DFT results

Formula  Space group  Functional  Longitudinal speed of sound in a polycrystal [km/s]  Transverse speed of sound in a polycrystal [km/s]  Elastic Debye temperature [K]
Li1 Mg1 Pd2  No. 225  PET-OMat-S (machine-learned potential)  4.373  2.269  307.5